Simulation summary

Crystal & Space group & Theory & Result \\
\hline
Pa6CCl15 & I4mm & r2SCAN+rVV10 & electron density-of-states effective mass 8.9 mₑ; conduction band effective density of states Nc at room temperature 6.7e+20 cm^-3; energy separation to the next conduction band of the same spin 0.00 eV; separation between the spin-up and spin-down conduction band minima 0.17 eV; density of states effective mass of holes 16 mₑ; valence-band effective DOS at room temperature 1.6e+21 cm^-3 \\
ZrPdZnIn & F-43m & r2SCAN & bare conduction-electron plasma energy Ep 4.96 eV; lowest plasmon frequency 13.21 eV; interband absorption edge 0.55 eV; solar-weighted absorptance of an optically thick sample 48 %; T_lum (film thickness 10 nm) 30 %; ⟨ε2^inter⟩ (800–2500 nm) 13 \\
monoclinic PdGa2Br6Cl2 & C2/m, No. 12 & r2SCAN+rVV10 & energy separation between the two highest valence bands 0.00 eV \\
monoclinic ZnScVO4 & C2/m, No. 12 & r2SCAN+U shifted to the HSE06 gap & absorption threshold for vertical transitions at α = 1 μm⁻¹ 2.94 eV; calculated absorption threshold measured from the band-gap energy 0.32 eV; absorption threshold for vertical transitions at α = 10 μm⁻¹ 4.74 eV; direct absorption coefficient at 589 nm 0.00 per μm; ideal solar cell efficiency for a 0.5 μm thick absorber with direct absorption only 3.2 % \\